Task: estimate the PBEsol result for Cs2NiRhS4 [P2/c] (-2% uniaxial strain along [010]).
Answer: N(E) within ~0.4 eV of E_F 0.414 states/eV per atom, spin polarisation near the Fermi level 42.43 %, max. atomic spin moment m_s 0.587 μB, energy difference ΔE with respect to the unstrained lattice 2.612 meV per atom and uniaxial stress (tension positive) -1.894 GPa

Q: What does LDA give for ZrPt2Ni [I4/mmm]?
A: The N(E) within ~0.4 eV of E_F is 0.653 states/eV per atom.